First-principles data

| formula | case | method | remark | result |
|---|---|---|---|---|
| amorphous SiBCN with 8% H (modelled as Si28B24N54C8H10) | reaction B-N + CH3OH → B-OCH3 + H-N of one molecule with one B-N bond, at one 1.44 Å bond picked as typical, with the attacked B bonded to 2 N and 1 C, and the leaving N to 2 B and 1 Si at angles of 117° and 121° to the bond | r²SCAN+rVV10 | the glass is a bond-switching model; this glass's gap and easiest reactions may be those of defects; the attacked bond doesn't fully break | computed Γ-point band gap of the cell at the transition state 2.95 eV; computed HOMO–LUMO gap of the product cell at Γ 2.67 eV |
| HfAl₂O₅ glass | reaction Hf-O + H2 → Hf-H + H-O of one molecule with one Hf-O bond, reacting bond 2.07 Å, picked for a low product, attacked Hf CN(O) = 7, leaving O CN = 2 Al + 1 Hf, angles to the bond 103°/104° | PBE0-D3(BJ) on r²SCAN+rVV10 geometries | a learned potential made the glass; the attacked bond doesn't fully break; a higher saddle may lie on the way | computed Γ-point band gap of the cell at the transition state 5.80 eV |
| Zn₂SiO₄ glass | reaction Si-O + CH3OH → Si-OCH3 + H-O of one molecule with one Si-O bond, at one 1.58 Å bond of the attacked SiO4 unit, selected for low transition-state energy, the leaving O bridging 1 Si and 1 Zn at an angle of 136° | PBE0-D3(BJ) on r²SCAN+rVV10 geometries | a learned potential made the glass; the attacked bond doesn't fully break | computed HOMO–LUMO gap of the product cell at Γ 4.77 eV |
| Ga₂O₃ glass | reaction Ga-O + H2S → Ga-SH + H-O of one molecule with one Ga-O bond, attack on the Ga of one GaO4 unit, at a 1.79 Å bond selected for a low-lying TS and product, leaving O shared by 2 Ga at an angle of 103° | PBE0-D3(BJ) on r²SCAN+rVV10 geometries | a learned potential made the glass; the molecule falls apart with next to no barrier; the attacked bond doesn't fully break | computed HOMO–LUMO gap of the product cell at Γ 3.54 eV |
| amorphous GeS2 | reaction Ge-S + HCl → Ge-Cl + H-S of one molecule with one Ge-S bond, at one 2.27 Å bond picked as typical, with the attacked Ge bonded to 4 S, and the leaving S to 2 Ge at an angle of 82° to the bond | PBE0-D3(BJ) on r²SCAN+rVV10 geometries | a learned potential made the glass; a higher saddle may lie on the way | computed Γ-point band gap of the cell at the transition state 3.07 eV |
| Ta₃N₅ glass | reaction Ta-N + NH3 → Ta-NH2 + H-N of one molecule with one Ta-N bond, single representative site, r(Ta–N) = 2.04 Å, 6 N on the attacked Ta, 4 Ta on the leaving N, angles to the bond 99°/112°/127° | PBE0-D3(BJ) on r²SCAN+rVV10 geometries | a learned potential made the glass; the attacked bond doesn't fully break | computed Γ-point band gap of the cell at the transition state 2.95 eV; computed HOMO–LUMO gap of the product cell at Γ 3.04 eV |
| amorphous Al2SiO5 | reaction Al-O + NH3 → Al-NH2 + H-O of one molecule with one Al-O bond, at one 1.72 Å bond picked for a low transition state and for a low product, with the attacked Al bonded to 4 O, and the leaving O to 2 Al at an angle of 169° to the bond | PBE0-D3(BJ) on r²SCAN+rVV10 geometries | a learned potential made the glass | computed zone-center band gap of the bare supercell before adding the molecule 6.62 eV; computed Γ-point band gap of the supercell in the pre-reaction complex 6.64 eV |
| borophosphosilicate glass with three B and two P to 14 Si (modelled as Si28B6P4O75) | reaction Si-O + H2S → Si-SH + H-O of one molecule with one Si-O bond, at one 1.66 Å bond picked for a low transition state, with the attacked Si bonded to 4 O, and the leaving O to 1 P and 1 Si at an angle of 123° to the bond | r²SCAN+rVV10 | the glass is a bond-switching model | computed zone-center band gap of the bare supercell before adding the molecule 5.78 eV; computed Γ-point band gap of the supercell in the pre-reaction complex 4.25 eV; computed Γ-point band gap of the cell at the transition state 5.30 eV; computed HOMO–LUMO gap of the product cell at Γ 4.98 eV |